[r2SCAN meta-GGA] amorphous In-Ga-O with In:Ga = 1:1, Ga atom (bonded to 5 O; 2.90 Å from the defect) at interstitial H (charge -1; as H on metal; nearest metals Ga at 1.5 Å, Ga at 1.7 Å, Ga at 2.9 Å, In at 3.0 Å and In at 3.3 Å) (remark: not checked against measurements; a learned potential made the glass; usually not the lowest form at this charge; without the cell's charged background, about 0.2 eV higher per unit of positive charge; with the core hole its sign may differ): initial-state Ga 1s core-level binding energy shift relative to the Ga average in the defect-free film = -0.07 eV, initial-state contribution to the Ga 1s binding energy shift, referenced to the same atom with no defect present = -0.16 eV
[r2SCAN meta-GGA] amorphous 1:4:1 indium-gallium-zinc oxide, Ga atom (bonded to 4 O; 3.04 Å from the defect) at interstitial H (charge +1; as a hydroxyl; nearest metals Ga at 2.4 Å, In at 2.7 Å, Ga at 3.0 Å, Zn at 3.1 Å and Ga at 3.4 Å) (remark: not checked against measurements; a learned potential made the glass; without the cell's charged background, about 0.2 eV higher per unit of positive charge; with the core hole its sign may differ): initial-state Ga 1s core-level binding energy shift relative to the Ga average in the defect-free film = 0.00 eV, initial-state contribution to the Ga 1s binding energy shift, referenced to the same atom with no defect present = 0.09 eV
[r2SCAN meta-GGA] amorphous In-Ga-Zn oxide (In:Ga:Zn = 1:3:6), Ga atom (bonded to 4 O; 2.72 Å from the defect) at an O vacancy holding one H (charge -1; as H on metal; the missing O was bonded to 2 Ga and 2 Zn; nearest metals Zn at 1.8 Å, Zn at 2.2 Å, Ga at 2.7 Å, Ga at 3.1 Å and Ga at 3.4 Å) (remark: not checked against measurements; a learned potential made the glass; it may ionize in a larger cell; metals trap two of the electrons, and in HSE06 such forms are almost never as stable as charge +1; without the cell's charged background, about 0.2 eV higher per unit of positive charge; with the core hole its sign may differ): initial-state Ga 1s core-level binding energy shift relative to the Ga average in the defect-free film = 0.21 eV, initial-state contribution to the Ga 1s binding energy shift, referenced to the same atom with no defect present = 0.20 eV
[r2SCAN meta-GGA] amorphous 2:3:1 indium-gallium-zinc oxide, Ga atom (bonded to 4 O; 3.29 Å from the defect) at interstitial H (charge -1; as H on metal; nearest metals In at 1.7 Å, Zn at 2.7 Å, Zn at 2.9 Å, Ga at 3.3 Å and Ga at 3.8 Å) (remark: not checked against measurements; a learned potential made the glass; usually not the lowest form at this charge; includes a lasting rearrangement of the glass; without the cell's charged background, about 0.2 eV higher per unit of positive charge; with the core hole its sign may differ): initial-state Ga 1s core-level binding energy shift relative to the Ga average in the defect-free film = 0.09 eV, initial-state contribution to the Ga 1s binding energy shift, referenced to the same atom with no defect present = -0.01 eV